Calculated properties

formula & symmetry & system & theory & remark & result \\
\hline
BiAsTe$_3$ & P2$_1$/m & - & GGA-PBEsol & - & lattice parameter a 7.075 Å; unit-cell parameter b 4.157 Å; cell length c 11.00 Å; density 6.944 g cm⁻³; ⟨d$_{NN}$⟩ 2.899 Å; ∠(a, c) of the conventional cell 99.63 deg \\
mullite-type Bi$_2$Fe$_4$O$_9$ & - & substitutional cadmium on the bismuth site, substituted fraction x = 1/4 & PBEsol+DMFT & not the ground state & maximum PM-phase persistent d-shell moment 4.645 μ_B; largest instantaneous d-electron local moment 4.682 μ_B \\